(101) surface of α-cristobalite SiO2 with a single-silanol density of 4.9 nm⁻², C atom (in CF2O; bonded to 2 F and O, and to O of the surface) of reacted COF2 (turned into CHF2O2 (with OH from the slab, on Si)), adsorbed at an areal density of 0.61/nm² by r²SCAN ΔSCF on r²SCAN+rVV10 geometries (remark: its lab check passed, but had no case like this; other products may be lower) → core-level C 1s binding energy (from the vacuum level of the adsorbate-free surface, calibrated to one measured line) 298.57 eV